Simulation summary

At the GFN1-xTB (tight binding) level, B5PAs3Sb (R3m) (+0.5% biaxial strain in the (0001) plane) shows an electron effective mass of 0.38 m_e.